r²SCAN run on CrB-type YGe (Cmcm), r2SCAN cell and atomic positions, with b > a > c finished: Sharvin conductance per unit area through the (001) plane = 0.681 ×10¹⁵ S/m², Sharvin conductance per unit area through the (100) plane = 0.173 ×10¹⁵ S/m², Sharvin conductance per unit area through the (010) plane = 0.272 ×10¹⁵ S/m², Sharvin conductance per unit area through the (110) plane = 0.196 ×10¹⁵ S/m², Sharvin conductance per unit area through the (101) plane = 0.510 ×10¹⁵ S/m², Sharvin conductance per unit area through the (011) plane = 0.642 ×10¹⁵ S/m²
HSE06 run on cubic Laves phase Al2Sc, geometry optimized at the r²SCAN level finished: Sharvin conductance per unit area through the (001) plane = 0.519 ×10¹⁵ S/m², Sharvin conductance per unit area through the (110) plane = 0.537 ×10¹⁵ S/m², Sharvin conductance per unit area through the (111) plane = 0.536 ×10¹⁵ S/m²
HSE06 run on hcp magnesium, geometry optimized at the r²SCAN level finished: Sharvin conductance per unit area through the (0001) plane = 0.738 ×10¹⁵ S/m², Sharvin conductance per unit area through the (10-10) plane = 0.700 ×10¹⁵ S/m², Sharvin conductance per unit area through the (11-20) plane = 0.709 ×10¹⁵ S/m², Sharvin conductance per unit area through the (10-11) plane = 0.725 ×10¹⁵ S/m²
r²SCAN run on KAu4Sn2 (I-4c2), geometry optimized at the r²SCAN level finished: Sharvin conductance per unit area through the (001) plane = 0.489 ×10¹⁵ S/m², Sharvin conductance per unit area through the (100) plane = 0.340 ×10¹⁵ S/m², Sharvin conductance per unit area through the (110) plane = 0.346 ×10¹⁵ S/m², Sharvin conductance per unit area through the (101) plane = 0.446 ×10¹⁵ S/m², Sharvin conductance per unit area through the (111) plane = 0.423 ×10¹⁵ S/m²
r²SCAN run on CaPtSi (Pnma), r2SCAN structure, axes b < a < c finished: Sharvin conductance per unit area through the (111) plane = 0.508 ×10¹⁵ S/m²
PBEsol run on ZrCoP (Pnma), r2SCAN-relaxed structure, b < a < c finished: Sharvin conductance per unit area through the (111) plane = 0.0716 ×10¹⁵ S/m²
r²SCAN run on LaRh2P2 (P4/nmm), r2SCAN structure finished: Sharvin conductance per unit area through the (001) plane = 0.263 ×10¹⁵ S/m², Sharvin conductance per unit area through the (100) plane = 0.460 ×10¹⁵ S/m², Sharvin conductance per unit area through the (110) plane = 0.446 ×10¹⁵ S/m², Sharvin conductance per unit area through the (101) plane = 0.437 ×10¹⁵ S/m², Sharvin conductance per unit area through the (111) plane = 0.432 ×10¹⁵ S/m²
r2SCAN with spin–orbit coupling run on TaCoSi (Pnma), r2SCAN-relaxed structure, b < a < c finished: Sharvin conductance per unit area through the (001) plane = 0.119 ×10¹⁵ S/m², Sharvin conductance per unit area through the (100) plane = 0.110 ×10¹⁵ S/m², Sharvin conductance per unit area through the (010) plane = 0.157 ×10¹⁵ S/m², Sharvin conductance per unit area through the (110) plane = 0.148 ×10¹⁵ S/m², Sharvin conductance per unit area through the (101) plane = 0.115 ×10¹⁵ S/m², Sharvin conductance per unit area through the (011) plane = 0.151 ×10¹⁵ S/m²
HSE06 run on Nb5Si3 (pentaniobium trisilicide) (I4/mcm), geometry optimized at the r²SCAN level finished: Sharvin conductance per unit area through the (001) plane = 0.434 ×10¹⁵ S/m², Sharvin conductance per unit area through the (100) plane = 0.415 ×10¹⁵ S/m², Sharvin conductance per unit area through the (110) plane = 0.422 ×10¹⁵ S/m², Sharvin conductance per unit area through the (101) plane = 0.423 ×10¹⁵ S/m², Sharvin conductance per unit area through the (111) plane = 0.423 ×10¹⁵ S/m²
LAK run on LiPt7 (Fm-3m), geometry optimized at the r²SCAN level finished: Sharvin conductance per unit area through the (001) plane = 1.37 ×10¹⁵ S/m², Sharvin conductance per unit area through the (110) plane = 1.37 ×10¹⁵ S/m², Sharvin conductance per unit area through the (111) plane = 1.29 ×10¹⁵ S/m²
LAK run on LaMgRh (Pnma), r2SCAN-relaxed structure, b < a < c finished: Sharvin conductance per unit area through the (111) plane = 0.328 ×10¹⁵ S/m²
HSE06 run on BaAl2Si2 (Cmcm), at the r2SCAN equilibrium geometry, lattice constants ordered a < c < b finished: Sharvin conductance per unit area through the (001) plane = 0.0909 ×10¹⁵ S/m², Sharvin conductance per unit area through the (100) plane = 0.139 ×10¹⁵ S/m², Sharvin conductance per unit area through the (010) plane = 0.123 ×10¹⁵ S/m², Sharvin conductance per unit area through the (110) plane = 0.139 ×10¹⁵ S/m², Sharvin conductance per unit area through the (101) plane = 0.133 ×10¹⁵ S/m², Sharvin conductance per unit area through the (011) plane = 0.106 ×10¹⁵ S/m²
LAK run on Zr2Ga3 (Fdd2), r2SCAN cell and atomic positions, with b > a > c finished: Sharvin conductance per unit area through the (001) plane = 0.483 ×10¹⁵ S/m², Sharvin conductance per unit area through the (100) plane = 0.345 ×10¹⁵ S/m², Sharvin conductance per unit area through the (010) plane = 0.317 ×10¹⁵ S/m², Sharvin conductance per unit area through the (110) plane = 0.343 ×10¹⁵ S/m², Sharvin conductance per unit area through the (101) plane = 0.449 ×10¹⁵ S/m², Sharvin conductance per unit area through the (011) plane = 0.464 ×10¹⁵ S/m²
r2SCAN with spin–orbit coupling run on Ba2Bi3 (Immm), r2SCAN-relaxed structure, a < b < c (remark: without dispersion, so weakly bound layers or chains may lie too far apart) finished: Sharvin conductance per unit area through the (001) plane = 0.0562 ×10¹⁵ S/m², Sharvin conductance per unit area through the (100) plane = 0.171 ×10¹⁵ S/m², Sharvin conductance per unit area through the (010) plane = 0.408 ×10¹⁵ S/m², Sharvin conductance per unit area through the (110) plane = 0.270 ×10¹⁵ S/m², Sharvin conductance per unit area through the (101) plane = 0.160 ×10¹⁵ S/m², Sharvin conductance per unit area through the (011) plane = 0.328 ×10¹⁵ S/m²
PBEsol run on La2Te5 (Cmcm), at the r2SCAN equilibrium geometry, lattice constants ordered a < c < b (remark: without dispersion, so weakly bound layers or chains may lie too far apart) finished: Sharvin conductance per unit area through the (111) plane = 0.348 ×10¹⁵ S/m²
LAK run on ScRh3 (Pm-3m) (remark: not checked against measurements) finished: Sharvin conductance per unit area through the (001) plane = 1.00 ×10¹⁵ S/m², Sharvin conductance per unit area through the (110) plane = 0.962 ×10¹⁵ S/m², Sharvin conductance per unit area through the (111) plane = 0.966 ×10¹⁵ S/m², ⟨G/A⟩ in the ballistic limit, averaged over all plane normals = 0.977 ×10¹⁵ S/m²
r2SCAN with spin–orbit coupling run on ZrGe2 (zirconium digermanide) (Cmcm), r2SCAN cell and atomic positions, with b > a > c finished: Sharvin conductance per unit area through the (111) plane = 0.333 ×10¹⁵ S/m²
r²SCAN run on LaPdCd (P-62m), r2SCAN structure finished: Sharvin conductance per unit area through the (0001) plane = 0.511 ×10¹⁵ S/m², Sharvin conductance per unit area through the (10-10) plane = 0.338 ×10¹⁵ S/m², Sharvin conductance per unit area through the (11-20) plane = 0.340 ×10¹⁵ S/m², Sharvin conductance per unit area through the (10-11) plane = 0.493 ×10¹⁵ S/m²
RPBE run on C15 HfMo2 (remark: not checked against measurements) finished: Sharvin conductance per unit area through the (001) plane = 0.608 ×10¹⁵ S/m², Sharvin conductance per unit area through the (110) plane = 0.615 ×10¹⁵ S/m², Sharvin conductance per unit area through the (111) plane = 0.600 ×10¹⁵ S/m², ⟨G/A⟩ in the ballistic limit, averaged over all plane normals = 0.613 ×10¹⁵ S/m²
LAK run on SrPtSn (Pnma), r2SCAN structure, axes b < a < c finished: Sharvin conductance per unit area through the (001) plane = 0.311 ×10¹⁵ S/m², Sharvin conductance per unit area through the (100) plane = 0.253 ×10¹⁵ S/m², Sharvin conductance per unit area through the (010) plane = 0.347 ×10¹⁵ S/m², Sharvin conductance per unit area through the (110) plane = 0.325 ×10¹⁵ S/m², Sharvin conductance per unit area through the (101) plane = 0.299 ×10¹⁵ S/m², Sharvin conductance per unit area through the (011) plane = 0.353 ×10¹⁵ S/m²
r²SCAN run on L10 PtHg, geometry optimized at the r²SCAN level finished: Sharvin conductance per unit area through the (001) plane = 0.799 ×10¹⁵ S/m², Sharvin conductance per unit area through the (100) plane = 0.597 ×10¹⁵ S/m², Sharvin conductance per unit area through the (110) plane = 0.512 ×10¹⁵ S/m², Sharvin conductance per unit area through the (101) plane = 0.602 ×10¹⁵ S/m², Sharvin conductance per unit area through the (111) plane = 0.581 ×10¹⁵ S/m²
LAK run on TaB (Cmcm), r2SCAN structure, axes c < a < b finished: Sharvin conductance per unit area through the (111) plane = 0.490 ×10¹⁵ S/m²
HSE06 run on Cu3P (copper(I) phosphide) (P-3m1), geometry optimized at the r²SCAN level (remark: the lattice has imaginary phonons at 295 K in one or more functionals) finished: Sharvin conductance per unit area through the (0001) plane = 0.389 ×10¹⁵ S/m², Sharvin conductance per unit area through the (10-10) plane = 0.515 ×10¹⁵ S/m², Sharvin conductance per unit area through the (11-20) plane = 0.504 ×10¹⁵ S/m², Sharvin conductance per unit area through the (10-11) plane = 0.512 ×10¹⁵ S/m²
PBEsol run on half-Heusler MgAuSn, geometry optimized at the r²SCAN level finished: Sharvin conductance per unit area through the (001) plane = 0.614 ×10¹⁵ S/m², Sharvin conductance per unit area through the (110) plane = 0.608 ×10¹⁵ S/m², Sharvin conductance per unit area through the (111) plane = 0.631 ×10¹⁵ S/m²